Calculated properties

compound & system & method & remark & result \\
\hline
m-HfO2 & point defect Rh_Hf & r2SCAN with HSE06 band edges & less sure for a partly filled d or f shell; the carriers may be the host's own; a charge may not be stable; the host's gap may be too narrow & (2+/+) thermodynamic transition level above the valence band edge 0.52 eV; (2+/+) thermodynamic transition level below the conduction band edge 5.17 eV \\
amorphous In-Ga-Zn oxide (In:Ga:Zn = 1:3:2) & O atom (bonded to 3 Ga; 2.90 Å from the defect) at interstitial H (charge -1; as H on metal; nearest metals Zn at 1.7 Å, Zn at 1.7 Å, Ga at 2.8 Å, Ga at 3.0 Å and Ga at 3.4 Å) & LAK on r2SCAN geometries & such values missed their lab check; a learned potential made the glass; usually not the lowest form at this charge & C_Q (e²qQ/h) of ¹⁷O 5.18 MHz \\